Ca4GeS4Se (I4, #79) was studied in HSE06, where its magnetic moment per atom equals 0.00 Bohr magnetons per atom. Within GGA-PBEsol, LaMg2Ga2 (I4/mmm) is found to have a magnetic moment per atom of 0.00 Bohr magnetons per atom. Within rev-vdW-DF2, BrISn (Pnma, #62) is found to have a magnetic moment per atom of 0.00 Bohr magnetons per atom. Ca3K9Rh4Si4 (P4/mmm, #123) was studied in r²SCAN, where its magnetic moment per atom equals 0.00 Bohr magnetons per atom. Within r²SCAN, Nb5Pt3 (Pmn21, #31) is found to have a magnetic moment per atom of 0.00 Bohr magnetons per atom. Within r²SCAN, Re2TcB4C (P-6m2) is found to have a magnetic moment per atom of 0.00 Bohr magnetons per atom. Within HSE06, O6SbSnY (P312, #149) is found to have a magnetic moment per atom of 0.00 Bohr magnetons per atom. GaHO2 (R3m, #160) was studied in r2SCAN+rVV10, where its magnetic moment per atom equals 0.00 Bohr magnetons per atom. Within r²SCAN, ordered Cs0.5Rb0.5Cl (Fm-3m, #225) is found to have a magnetic moment per atom of 0.00 Bohr magnetons per atom. Cd2Li3MgP3 (Imm2, #44) was studied in GGA-PBEsol, where its magnetic moment per atom equals 0.00 Bohr magnetons per atom. Be4Na2O5 (Cm, #8) was studied in r²SCAN, where its magnetic moment per atom equals 0.00 Bohr magnetons per atom. Be2IrRh (Fm-3m, #225) was studied in r²SCAN, where its magnetic moment per atom equals 0.00 Bohr magnetons per atom.